Compound	Symmetry	Case	Functional	Remark	Result
AgIn₂AsS₂	I4̄m2	-	B3LYP	-	calculated smallest direct gap 1.063 eV
Hf₃IrCu₂Al₃	P6̄2m	at 12 GPa	GGA-PBEsol	-	density of states within about 0.2 eV of the Fermi level 0.665 states/eV per atom
Ag₃HfF₇	Cm	-	LDA	doubtful: it includes the strain energy of another functional's geometry	formation energy -2.34 eV/atom
CoIn₂TiO₆	R3	+0.75% biaxial strain in the (0001) plane	GGA-PBEsol	-	largest spin moment on one atom 2.520 μB; energy relative to the unstrained cell 1.156 meV/atom; mean in-plane stress, positive in tension 2.400 GPa